Simulation summary

Q: What does HSE give for Nb on Hf's site next to Si on Hf's site in monoclinic HfO2 (P21/c) (charge -1, spin 1, about C1 symmetry, nucleus: Nb with 7 O at 2.10 to 2.31 Å, part of the defect and with the most spin)?
A: The Voronoi spin population of the atom is 1.471 electrons, the net s-electron spin within the atom's projector augmented-wave sphere is 0.010 electrons, the atomic p spin population ρp (PAW sphere) is 0.013 electrons and the d-projected spin magnetization within the atom's PAW sphere is 1.394 electrons.

Q: What does DD-PBE0 on HSE06 geometries give for F on O's site next to F on O's site in HfZrO4 (Pc) (polar orthorhombic phase, Hf and Zr in alternate (001) planes, charge -1, spin 1/2, on the O site with 1 Hf and 2 Zr at a mean 2.11 Å and the O site with 1 Hf and 2 Zr at a mean 2.11 Å, about C1 symmetry, nucleus: Zr with 6 O at 2.09 to 2.55 Å and 1 F at 2.14 Å, 3.31 Å from the atom with the most spin) (remark: this charge is never the stable one)?
A: The Voronoi spin population of the atom is 0.162 electrons.